## AgMnSnS4 (silver manganese tin sulfide) in Imma
r2SCAN meta-GGA results
nearest neighbours (Mn–S): 2.41 Å
nearest neighbours (Ag–S): 2.47 Å
nearest neighbours (Sn–S): 2.54 Å

## HfI3 in P63/mcm
r²SCAN+rVV10 results
nearest neighbours (Hf–I): 2.88 Å

## wulfenite (lead molybdenum oxide) in I41/a
r2SCAN meta-GGA results
nearest neighbours (Mo–O): 1.78 Å
nearest neighbours (Pb–O): 2.61 Å

## LaPd2As2 in I4/mmm
r2SCAN meta-GGA results
nearest neighbours (As–As): 2.51 Å
nearest neighbours (Pd–As): 2.55 Å
nearest neighbours (La–As): 3.31 Å

## AgSnF5 (silver tin fluoride) in C2/c
r2SCAN meta-GGA results
nearest neighbours (Sn–F): 1.94 Å
nearest neighbours (Ag–F): 2.34 Å

## Ag6ZrF12 in R-3
r2SCAN meta-GGA results
nearest neighbours (Zr–F): 2.02 Å
nearest neighbours (Ag–F): 2.20 Å

## chalcopyrite BeSnAs2 in I-42d
r2SCAN meta-GGA results
nearest neighbours (Be–As): 2.28 Å
nearest neighbours (Sn–As): 2.62 Å

## ZnMnGa4Se8 (zinc manganese gallium selenide) in P-4
r²SCAN+rVV10 results
nearest neighbours (Ga–Se): 2.41 Å
nearest neighbours (Zn–Se): 2.47 Å
nearest neighbours (Mn–Se): 2.52 Å